Simulation summary

r2SCAN+SOC predicts that ZrNb₂Si₂ (P4/mbm, #127) has a near-Fermi-level density of states (DOS, window half-width ≈ 0.2 eV) of 0.231 states/eV per atom.
GGA-PBEsol predicts that Heusler Co2MnSb (Fm-3m) has an E_form of -0.1 eV/atom.
BEEF-vdW gives Ta₂CoAl₃ (R3̄m, #166) (at 10 gigapascals) a near-Fermi-level density of states (DOS, window half-width ≈ 0.2 eV) of 0.773 states/eV per atom.
r²SCAN gives K₂MgTe₂ (Ibam, #72) (cell parameters taken from K₂CdTe₂) (remark: without LO-TO splitting) a highest-frequency Γ mode without LO–TO splitting of 284 cm-1.
PBE0 gives Zr₂TiPt₃GeSi₂ (Imm2, #44) (+1.5% shear deformation between [010] and [001]) a calculated band gap of 2.3 eV.
BEEF-vdW predicts that TaNb₃C₂N₂ (P3m1, #156) has a near-Fermi-level density of states (DOS, window half-width ≈ 0.2 eV) of 0.532 states/eV per atom.
MACE-MPA-0 (machine-learned potential) predicts that Mg₂RuIn (P6₃/mmc, #194) has a lowest zone-centre optic mode frequency (negative when imaginary) of 59.20 cm-1.
HSE06 gives CaReF₆ (R3̄, #148) (ε_biax = +2% in the (112̄0) plane, all other strains zero) a lowest zone-centre optic mode frequency (negative when imaginary) of 45.89 cm-1.